Simulation summary

HSE06 on r2SCAN+rVV10 geometries predicts that polar orthorhombic (Pca21) ZrO2 with Al on 6.25% of the cation sites and Ta on 6.25% of the cation sites (stress-free, one quasi-random Zr28Al2Ta2O64 cell, lowest unconstrained path found for polarization reversal in 32 formula units) (remark: the saddle is unconfirmed) has a calculated band gap (at the transition state) of 5.45 eV.
HSE06 on r2SCAN+rVV10 geometries gives P42/nmc-phase HfO2 whose cation sites are 6.25% Y and whose O sites are 1.56% vacant, the vacancies compensating the dopant (clamped to the polar phase's (001) plane at 0% biaxial strain, in its own lowest orientation, one quasi-random Hf30Y2O63 cell) (remark: not checked against measurements; the tetragonal cell is distorted, and is tetragonal only on average) a calculated band gap (counting any defect levels) of 6.05 eV.
HSE06 on r2SCAN+rVV10 geometries predicts that brookite TiO2 alloyed with Sn on the Ti sublattice (6 Sn per 8 formula units) (one quasi-random cell, stress-free, space group Pc) (remark: not checked against measurements; the brookite cell's phonons weren't tested) has a calculated band gap of 4.26 eV.
HSE predicts that t-phase (P42/nmc) HfO2 with Y dopants on 6.25% of cation sites and both compensating (1.56%) and uncompensated (3.12%) vacancies on the O sublattice (stress-free, one quasi-random Hf30Y2O61 cell) (remark: not checked against measurements; the tetragonal cell is distorted, and is tetragonal only on average) has a calculated band gap (counting any defect levels) of 2.00 eV.
HSE06 on r2SCAN+rVV10 geometries predicts that vacancy-compensated antipolar Pbca-ZrO2 (6.25 cation% Al, 6.25 cation% Ga, 3.12% of O sites vacant) (stress-free, one quasi-random Zr28Al2Ga2O62 cell) (remark: not checked against measurements) has a calculated band gap (counting any defect levels) of 5.33 eV.
HSE predicts that tetragonal (P42/nmc) ZrO2 with Yb on 18.8% of the cation sites and compensating vacancies on 4.69% of the O sites (stress-free, one quasi-random Zr26Yb6O61 cell) (remark: not checked against measurements; the tetragonal cell is distorted, and is tetragonal only on average; nearer to cubic than to tetragonal; 4f levels left out) has a calculated band gap (counting any defect levels) of 5.44 eV.
HSE06 on r2SCAN+rVV10 geometries predicts that tellurium-doped HfO2 in the polar Pca2_1 phase, Te on 3.12% of cation sites (stress-free, one quasi-random Hf31TeO64 cell, uniform polarization reversal with oxygen crossing the cation planes, through Pbcm) has a calculated band gap (at the transition state) of 4.76 eV.
DFT-LDA gives centrosymmetric orthorhombic (Pbcn) HfO2 with Ti dopants on 6.25% of the metal sites (stress-free, one quasi-random Hf30Ti2O64 cell) (remark: not checked against measurements) a calculated band gap (counting any defect levels) of 3.63 eV.
HSE06 on r2SCAN+rVV10 geometries gives polar orthorhombic (Pca21) Hf0.5Zr0.5O2 with Al on 6.25% of the cation sites, Ge on 3.12% of the cation sites and compensating vacancies on 1.56% of the O sites (stress-free, one quasi-random Zr15Hf14Al2GeO63 cell, uniform polarization reversal with the polar and spacer layers swapping roles) a calculated band gap (at the transition state) of 5.15 eV.
DD-PBE0 on r2SCAN+rVV10 geometries gives SrTiO3 (perovskite, 8 f.u.) with 1 La-for-Sr and 1 Li-for-Sr substitutions (lowest arrangement found, stress-free, space group Amm2) (remark: not checked against measurements) a calculated band gap of 3.71 eV.
r2SCAN+rVV10 gives a 5-layer stack of MoS2 in AbA CaC AbA BaB AcA stacking (sites lettered from the bottom, anions in capitals) (remark: not checked against measurements) a calculated band gap of 1.09 eV.
HSE06 on r2SCAN+rVV10 geometries gives a 180° wall with an (010) wall plane in the polar o-phase (Pca2_1) of ZrO2 (with the tetragonal pattern kept and the polar layers in register, strained across the polar axis by +3% along a and 0% along b) (remark: not checked against measurements) a calculated band gap (of a single domain, on the supercell's k-mesh) of 5.49 eV, a calculated band gap (with the walls, on the supercell's k-mesh) of 5.38 eV, a valence band edge relative to a single domain's of 0.16 eV and a conduction band edge relative to a single domain's of 0.04 eV.
HSE06 on r2SCAN+rVV10 geometries predicts that wurtzite-type AlN ((0001) film at -1% biaxial strain, uniform polarization reversal through the layered hexagonal structure) has a calculated band gap (at the transition state) of 5.08 eV.
r²SCAN predicts that GaN:Be,O (rock salt, Be cation fraction 8.33%, O anion fraction 8.33%) (stress-free, one quasi-random Ga44Be4N44O4 cell) (remark: the same calculation in HSE06 missed its lab check) has a calculated band gap (counting any defect levels) of 1.43 eV.
HSE06 on r2SCAN+rVV10 geometries gives the 4-formula-unit perovskite SrTiO3 cell containing 2 Al in place of Ti and 1 vacant O site (lowest arrangement found, stress-free, space group P4/mmm) (remark: not checked against measurements) a calculated band gap of 3.73 eV.
HSE06 on r2SCAN+rVV10 geometries gives GaN in the flat-layer P6_3/mmc-type hexagonal structure (planarity imposed), with Ca on 8.33% and Ta on 4.17% of cation sites (stress-free, one quasi-random Ga42Ca4Ta2N48 cell) (remark: this method missed its lab check) a calculated band gap (counting any defect levels) of 2.51 eV.